Calculated properties

the coincidence interface of C54 TiSi2(001) with Si-terminated 3C-SiC(111) (surface unit cell ratio 3:7, rotation angle 10.7°, SiC strain 1.6% and 1%, axis convention a < b < c) was studied in RPBE (remark: the same calculation in r2SCAN missed its lab check; an idealized interface; its electronic or magnetic state is unsure), where its work of adhesion equals 2.49 J/m² and its work of separation (each face keeping its interfacial atoms) equals 2.53 J/m².

Within ωB97M-V/SMD//B3LYP-D4, the aqueous cleavage of the Ge-Ge bond of Ge(GeH3)(OH)2-GeH3 (a cluster model of germanium) by HF with HCl (3 additional explicit water molecules, 1 M preassociated etchant, associative pathway) (remark: this method missed its lab check; ωB97M-V's barriers for Ge and SiGe are far above those from measured etch rates) is found to have a Gibbs energy barrier at 25 °C (largest rise from the reactants or any minimum reached first) of 139.4 kJ/mol and a log10 of the Eyring rate per bond in s⁻¹ (25 °C, 1 mol/L of preassociated etchant) of -11.6.

a Ge dangling bond (backed by two Ge and one O) near the interface of Al2O3 on Ge(001) (0.3 Å into the Ge from interface 2, the lower (001) face of Ge against Al2O3, total charge +1, reaction: Ge-H + H on an anion → bare Ge + H2) was studied in HISS (remark: one path at one site in one model; the atom ends bonded to another, not bare; not checked against measurements), where its reverse barrier equals 0.18 eV and its reaction energy (final less initial state) equals 1.37 eV.

An In atom (bonded to 5 O; 3.68 Å from the defect) at an O vacancy (charge +2; the missing O was bonded to 3 In; nearest metals In at 2.2 Å, In at 2.3 Å, In at 2.3 Å, In at 3.6 Å and In at 3.6 Å) in a-In-Ga-O (cation ratio In:Ga = 3:1) was studied in r2SCAN meta-GGA (remark: not checked against measurements; a learned potential made the glass; without the cell's charged background, about 0.2 eV higher per unit of positive charge; with the core hole its sign may differ), where its initial-state In 1s binding-energy shift (relative to its element's mean in the defect-free film) equals 0.14 eV and its initial-state In 1s binding-energy shift (relative to the same atom without the defect) equals 0.36 eV.

Cu at the (10-12)[1-210] symmetric tilt grain boundary of hcp Ru (solute coverage of one atom per 0.69 nm²) was studied in DFT (PBEsol) (remark: the same calculation in r2SCAN missed its lab check), where its segregation energy from a substitutional site in bulk Ru (negative if bound) (most stable site) equals -0.60 eV.

Within r2SCAN meta-GGA, the Sn_Si-Ge_Si complex in Si (defect charge of 0) (remark: such values missed their lab check; one k-point can split like atoms by about 0.3 eV; the frozen core may make Si's shifts 10 to 20% too large) is found to have an initial-state Si 2p binding-energy shift from the perfect crystal (mean over 3 atoms 3.0 Å from the defect's centre) of 0.04 eV, an initial-state Si 2p binding-energy shift from the perfect crystal (mean over 3 atoms 3.2 Å from the defect's centre) of -0.11 eV, an initial-state Si 2p binding-energy shift from the perfect crystal (mean over 5 atoms 4.0 Å from the defect's centre) of 0.02 eV and an initial-state Si 2p binding-energy shift from the perfect crystal (mean over 3 atoms 4.8 Å from the defect's centre) of -0.03 eV.

an m-ZrO2 (100) slab in vacuum (P21/c, 6 cation layers) (double-sided NH3 adsorption, 1 per side per 28 Å² cell) was studied in r²SCAN+rVV10 (remark: not checked against measurements), where its change from the bulk in the spacing between cation layers 1 and 2 (counted from the surface, mean of both faces) equals -1.5 %, its change from the bulk in the spacing between cation layers 2 and 3 (counted from the surface, mean of both faces) equals 0.2 % and its change from the bulk in the spacing between cation layers 3 and 4 (counted from the surface, mean of both faces) equals -0.3 %.

Within PBEsol on r²SCAN+rVV10 geometries, SrTiO3 in the perovskite structure with 1 La and 1 Al substituting for Sr and Ti, respectively, per 4 f.u. (lowest in energy of the configurations sampled, (110) film biaxially strained by 0%, P1 structure, pseudocubic setting a ≤ b) (remark: not checked against measurements; for one orientation of the dopants; its symmetry isn't settled) is found to have a mean Born effective charge of Ti along a of 6.33 e, a mean Born effective charge of Ti along b of 6.59 e, a mean Born effective charge of Ti along c of 6.51 e, a mean Born effective charge of Al along a of 3.91 e, a mean Born effective charge of Al along b of 3.85 e and a mean Born effective charge of Al along c of 3.98 e.